Relaxed structures from a DFT study of Al on Hf's site next to Ta on Hf's site in HfO2 (P21/c)

They can include metastable forms and reference structures, such as a clean host or a free molecule. Learned potentials proposed many of the starting structures, and made any amorphous part.

A periodic cell (AlHf46O96Ta), relaxed in r2SCAN:
144
Lattice="-4.2421 10.3633 -5.2226 4.2421 10.3633 5.2226 11.0983 -5.1817 -5.2226" pbc="T T T"
Ta 7.722 7.471 -8.909
O 6.074 6.667 -8.202
O 6.7 9.104 -7.723
O 6.667 4.143 -7.634
O 8.34 6.798 -7.078
O 8.488 1.733 -7.028
O 3.391 6.887 -7.039
Hf 5.154 2.873 -6.743
Hf 5.134 7.95 -6.75
Hf -0.033 7.987 -6.745
Hf 7.319 0.229 -6.302
Hf 2.202 5.405 -6.309
Hf 2.217 10.57 -6.308
Hf 7.307 10.576 -6.309
Al 7.42 5.276 -6.117
O 9.06 -0.86 -6.027
O 3.906 4.294 -6.018
O 8.998 4.309 -6.016
O -1.206 9.497 -6.007
O 3.923 9.474 -6.017
O 9.011 9.465 -6.019
O 5.848 6.42 -5.471
O 10.912 -3.859 -5.372
O 5.75 1.349 -5.338
O 10.861 1.322 -5.334
O 0.627 6.514 -5.335
O 10.84 6.507 -5.344
O 0.622 11.692 -5.334
O 5.747 11.689 -5.328
O 10.843 11.695 -5.344
O 6.3 3.861 -5.108
O 1.109 9.025 -5.098
O 6.226 8.999 -5.113
O 8.071 6.027 -4.466
O 8.071 0.882 -4.42
O 2.97 6.073 -4.435
O 2.936 11.228 -4.404
O 8.058 11.225 -4.411
O -2.197 11.287 -4.406
Hf 4.702 4.972 -4.175
Hf 9.775 -0.231 -4.115
Hf 9.771 4.954 -4.136
Hf -0.436 10.139 -4.126
Hf 4.664 10.136 -4.133
Hf 9.781 10.154 -4.128
Hf 9.781 15.357 -4.117
Hf 6.91 7.52 -3.758
Hf 6.887 2.376 -3.702
Hf 11.983 2.369 -3.694
Hf 1.766 7.545 -3.697
Hf 11.985 7.557 -3.704
Hf 1.754 12.733 -3.696
Hf 6.9 12.739 -3.684
Hf 11.997 12.763 -3.695
O 8.55 -1.662 -3.392
O 3.492 3.477 -3.421
O 8.606 3.456 -3.397
O 3.473 8.647 -3.406
O 8.61 8.629 -3.431
O -1.633 8.664 -3.41
O -1.749 13.773 -3.402
O 3.461 13.838 -3.41
O 8.632 13.829 -3.42
O 5.32 6.454 -2.777
O 5.312 1.258 -2.727
O 10.416 1.25 -2.716
O 0.189 6.44 -2.726
O 10.425 6.44 -2.728
O 0.164 11.613 -2.725
O 5.31 11.633 -2.727
O 10.433 11.665 -2.729
O 5.299 16.808 -2.721
O 5.779 -1.258 -2.488
O 0.677 3.927 -2.479
O 5.801 3.932 -2.498
O 10.92 3.916 -2.488
O 0.682 9.109 -2.497
O 5.802 9.116 -2.506
O 10.909 9.127 -2.493
O 0.587 14.255 -2.495
O 5.792 14.293 -2.494
O 2.516 1.709 -1.819
O 7.623 1.716 -1.794
O 12.731 1.716 -1.797
O 2.514 6.882 -1.803
O 7.626 6.888 -1.831
O 12.735 6.908 -1.804
O 2.492 12.088 -1.803
O 7.644 12.099 -1.804
O 2.49 17.258 -1.805
Hf -0.889 2.805 -1.528
Hf 4.232 2.807 -1.533
Hf 9.341 2.804 -1.51
Hf -0.913 8.015 -1.506
Hf 4.241 7.993 -1.535
Hf 9.335 7.99 -1.527
Hf -0.986 13.107 -1.515
Hf 4.219 13.177 -1.523
Hf 1.329 0.208 -1.129
Hf 1.33 5.404 -1.085
Hf 6.447 5.4 -1.098
Hf 11.554 5.4 -1.086
Hf 1.326 10.579 -1.09
Hf 6.456 10.598 -1.106
Hf 1.297 15.746 -1.094
O 3.028 4.282 -0.784
O 8.157 4.306 -0.797
O 13.286 4.326 -0.809
O 3.043 9.488 -0.813
O 8.161 9.491 -0.81
O 3.025 14.676 -0.805
O 4.857 6.493 -0.127
O 9.972 6.519 -0.117
O 4.872 11.699 -0.124
O 5.352 3.843 0.121
O 10.477 3.847 0.123
O 0.24 9.023 0.114
O 5.358 9.019 0.107
O 10.475 9.037 0.115
O 0.229 14.201 0.114
O 5.345 14.219 0.121
O 0.25 19.397 0.127
O 0.259 3.763 0.178
O 2.059 6.029 0.823
O 7.186 6.06 0.796
O 12.28 6.054 0.799
O 2.062 11.23 0.805
O 7.184 11.237 0.801
O 2.052 16.434 0.803
Hf 3.764 4.938 1.094
Hf 8.905 4.966 1.091
Hf 3.787 10.141 1.075
Hf 8.903 10.15 1.087
Hf 3.775 15.338 1.091
Hf 5.999 7.544 1.516
Hf 11.121 7.564 1.53
Hf 6.018 12.746 1.513
O 2.611 8.632 1.798
O 7.709 8.652 1.811
O 2.607 13.827 1.804
O 4.429 6.421 2.485
O 4.439 11.618 2.477
O 4.918 9.102 2.722
Hf 3.343 7.993 3.705

A periodic cell (AlHf46O96Ta, charge -1, net moment 1 μB), relaxed in r2SCAN:
144
Lattice="-4.2421 10.3633 -5.2226 4.2421 10.3633 5.2226 11.0983 -5.1817 -5.2226" pbc="T T T"
Hf 7.665 7.433 -8.899
O 5.91 6.597 -8.139
O 6.691 4.115 -7.651
O 6.656 9.115 -7.715
O 8.486 1.735 -7.029
O 8.347 6.753 -7.01
O 3.346 6.924 -7.017
Hf -0.024 7.981 -6.754
Hf 5.169 2.893 -6.739
Hf 5.124 7.944 -6.748
Hf 7.31 0.237 -6.306
Hf 2.201 5.41 -6.306
Hf 2.218 10.57 -6.306
Hf 7.298 10.574 -6.313
Al 7.45 5.296 -6.108
O 9.021 -0.867 -6.033
O 3.915 4.314 -6.021
O 9.003 4.295 -5.997
O -1.195 9.477 -6.04
O 3.922 9.485 -6.007
O 9.006 9.471 -6.019
O 10.842 -3.886 -5.404
O 5.84 6.439 -5.426
O 10.857 1.338 -5.334
O 5.746 1.362 -5.335
O 0.625 6.514 -5.332
O 10.847 6.501 -5.338
O 0.637 11.697 -5.34
O 5.754 11.698 -5.328
O 10.847 11.703 -5.34
O 6.308 3.873 -5.112
O 1.119 9.022 -5.105
O 6.234 9.011 -5.102
O -2.151 11.23 -4.464
O 8.068 0.898 -4.43
O 8.066 6.012 -4.427
O 2.966 6.072 -4.423
O 2.942 11.234 -4.401
O 8.066 11.239 -4.411
Hf 4.706 4.985 -4.17
Hf 9.772 -0.23 -4.126
Hf 9.78 4.956 -4.127
Hf -0.454 10.145 -4.146
Hf 4.666 10.141 -4.131
Hf 9.783 10.154 -4.131
Ta 9.814 15.383 -4.122
Hf 6.89 2.383 -3.702
Hf 11.988 2.371 -3.694
Hf 6.905 7.523 -3.749
Hf 1.763 7.552 -3.689
Hf 11.985 7.559 -3.709
Hf 1.75 12.735 -3.691
Hf 6.923 12.754 -3.687
Hf 11.994 12.774 -3.688
O 8.527 -1.635 -3.39
O 3.502 3.478 -3.427
O 8.615 3.454 -3.392
O -1.619 8.644 -3.415
O 3.476 8.649 -3.403
O 8.61 8.63 -3.432
O -1.694 13.769 -3.393
O 3.472 13.834 -3.414
O 8.676 13.864 -3.423
O 5.317 6.457 -2.759
O 5.316 1.264 -2.73
O 10.419 1.26 -2.721
O 0.19 6.435 -2.723
O 10.422 6.447 -2.724
O 0.178 11.605 -2.724
O 5.329 11.642 -2.734
O 10.429 11.665 -2.727
O 5.293 16.803 -2.727
O 5.775 -1.249 -2.494
O 0.686 3.928 -2.501
O 5.806 3.939 -2.497
O 10.929 3.926 -2.481
O 0.687 9.103 -2.488
O 5.801 9.12 -2.499
O 10.905 9.13 -2.496
O 0.628 14.253 -2.485
O 5.803 14.298 -2.497
O 2.524 1.717 -1.833
O 7.627 1.721 -1.794
O 12.725 1.726 -1.789
O 2.511 6.889 -1.794
O 7.623 6.902 -1.814
O 12.733 6.909 -1.816
O 2.507 12.082 -1.804
O 7.653 12.123 -1.808
O 2.492 17.252 -1.81
Hf -0.887 2.815 -1.529
Hf 4.233 2.812 -1.533
Hf 9.346 2.808 -1.51
Hf -0.907 8.016 -1.505
Hf 4.237 7.995 -1.526
Hf 9.338 7.994 -1.526
Hf -1.017 13.092 -1.531
Hf 4.225 13.179 -1.528
Hf 1.34 0.223 -1.11
Hf 1.318 5.393 -1.079
Hf 6.444 5.406 -1.088
Hf 11.567 5.411 -1.078
Hf 1.326 10.581 -1.091
Hf 6.463 10.608 -1.111
Hf 1.297 15.742 -1.094
O 3.031 4.288 -0.788
O 8.164 4.313 -0.799
O 13.304 4.341 -0.774
O 3.046 9.49 -0.804
O 8.169 9.508 -0.823
O 3.032 14.677 -0.808
O 4.865 6.507 -0.12
O 9.988 6.519 -0.115
O 4.877 11.703 -0.131
O 0.218 3.813 0.117
O 5.354 3.847 0.122
O 10.489 3.854 0.125
O 0.252 9.029 0.121
O 5.364 9.031 0.111
O 10.466 9.04 0.114
O 0.225 14.204 0.116
O 5.351 14.222 0.112
O 0.234 19.411 0.133
O 2.056 6.03 0.829
O 7.187 6.055 0.802
O 12.32 6.081 0.793
O 2.072 11.239 0.803
O 7.188 11.24 0.794
O 2.051 16.432 0.806
Hf 3.752 4.913 1.114
Hf 8.908 4.967 1.091
Hf 3.795 10.147 1.082
Hf 8.903 10.153 1.088
Hf 3.775 15.341 1.087
Hf 5.994 7.544 1.52
Hf 11.129 7.567 1.531
Hf 6.022 12.752 1.508
O 2.608 8.647 1.813
O 7.715 8.642 1.792
O 2.604 13.833 1.799
O 4.42 6.417 2.493
O 4.451 11.627 2.467
O 4.921 9.096 2.728
Hf 3.344 7.997 3.713

A periodic cell (AlHf46O96Ta, charge -2, net moment 2 μB), relaxed in r2SCAN:
144
Lattice="-4.2421 10.3633 -5.2226 4.2421 10.3633 5.2226 11.0983 -5.1817 -5.2226" pbc="T T T"
Hf 7.709 7.492 -8.904
O 6.016 6.597 -8.135
O 6.703 4.067 -7.703
O 6.667 9.127 -7.716
O 8.491 1.738 -7.027
O 8.38 6.781 -7.006
O 3.372 6.907 -7.025
Hf 5.145 7.933 -6.752
Hf 5.175 2.89 -6.738
Hf -0.013 7.98 -6.747
Hf 7.312 0.239 -6.304
Hf 2.226 5.402 -6.283
Hf 2.22 10.581 -6.314
Hf 7.298 10.575 -6.308
Al 7.478 5.308 -6.094
O 9.028 -0.861 -6.039
O 3.939 4.305 -6.005
O 9.045 4.319 -6.029
O -1.186 9.485 -6.041
O 3.926 9.482 -6.022
O 9.012 9.476 -6.017
O 10.877 -3.871 -5.391
O 5.865 6.439 -5.445
O 10.856 1.34 -5.335
O 5.738 1.363 -5.338
O 0.635 6.506 -5.333
O 10.872 6.504 -5.338
O 0.634 11.7 -5.341
O 5.749 11.693 -5.335
O 10.841 11.696 -5.334
O 6.416 3.909 -5.184
O 1.124 9.015 -5.107
O 6.228 9 -5.106
O 8.055 0.891 -4.426
O 8.119 6.031 -4.445
O 2.987 6.063 -4.414
O -2.166 11.22 -4.436
O 2.945 11.238 -4.41
O 8.055 11.229 -4.405
Ta 4.772 4.96 -4.189
Hf 9.759 -0.22 -4.127
Hf 9.794 4.952 -4.136
Hf -0.444 10.143 -4.144
Hf 4.669 10.133 -4.138
Hf 9.769 10.14 -4.124
Hf 9.794 15.365 -4.114
Hf 6.86 2.421 -3.724
Hf 11.991 2.37 -3.694
Hf 1.788 7.532 -3.695
Hf 6.873 7.471 -3.75
Hf 11.99 7.556 -3.703
Hf 1.751 12.737 -3.698
Hf 6.906 12.746 -3.68
Hf 11.987 12.775 -3.689
O 8.548 -1.669 -3.409
O 3.479 3.465 -3.405
O 8.626 3.451 -3.409
O -1.609 8.631 -3.432
O 8.596 8.62 -3.433
O 3.479 8.655 -3.405
O -1.669 13.792 -3.382
O 3.474 13.836 -3.415
O 8.621 13.843 -3.41
O 5.309 1.262 -2.734
O 10.419 1.261 -2.723
O 0.193 6.433 -2.725
O 10.433 6.439 -2.726
O 5.286 6.489 -2.705
O 0.183 11.613 -2.727
O 5.315 11.64 -2.734
O 10.429 11.649 -2.725
O 5.302 16.803 -2.722
O 5.784 -1.252 -2.494
O 0.676 3.928 -2.491
O 5.85 3.915 -2.499
O 10.929 3.919 -2.485
O 0.69 9.112 -2.495
O 5.804 9.128 -2.503
O 10.903 9.121 -2.494
O 0.646 14.262 -2.484
O 5.803 14.298 -2.489
O 2.517 1.714 -1.812
O 7.625 1.72 -1.808
O 12.731 1.717 -1.792
O 2.501 6.907 -1.782
O 7.633 6.875 -1.827
O 12.733 6.912 -1.799
O 2.508 12.087 -1.807
O 7.646 12.108 -1.798
O 2.5 17.253 -1.802
Hf 4.223 2.836 -1.554
Hf -0.881 2.81 -1.523
Hf 9.333 2.807 -1.521
Hf -0.896 8.015 -1.518
Hf 4.249 7.986 -1.527
Hf 9.327 7.99 -1.537
Hf -0.998 13.096 -1.517
Hf 4.229 13.178 -1.524
Hf 1.34 0.217 -1.11
Hf 1.322 5.399 -1.08
Hf 6.429 5.405 -1.101
Hf 11.557 5.403 -1.083
Hf 1.337 10.578 -1.094
Hf 6.46 10.602 -1.109
Hf 1.301 15.745 -1.083
O 3.019 4.29 -0.769
O 8.159 4.311 -0.802
O 13.276 4.318 -0.811
O 3.056 9.504 -0.808
O 8.166 9.497 -0.817
O 3.034 14.673 -0.804
O 4.857 6.505 -0.097
O 9.968 6.523 -0.12
O 4.876 11.7 -0.132
O 0.223 3.831 0.121
O 10.475 3.848 0.123
O 5.353 3.853 0.117
O 0.271 9.023 0.116
O 5.371 9.021 0.11
O 10.47 9.041 0.113
O 0.227 14.202 0.122
O 5.352 14.216 0.114
O 0.252 19.389 0.104
O 2.057 6.031 0.832
O 12.265 6.046 0.803
O 7.185 6.056 0.798
O 2.077 11.234 0.813
O 7.178 11.218 0.805
O 2.054 16.421 0.812
Hf 3.769 4.932 1.114
Hf 8.907 4.968 1.088
Hf 3.803 10.148 1.079
Hf 8.905 10.156 1.089
Hf 3.781 15.336 1.091
Hf 6.002 7.544 1.525
Hf 11.121 7.565 1.528
Hf 6.041 12.759 1.521
O 2.621 8.634 1.8
O 7.725 8.635 1.798
O 2.609 13.826 1.801
O 4.428 6.423 2.505
O 4.443 11.62 2.478
O 4.927 9.098 2.719
Hf 3.348 7.996 3.708
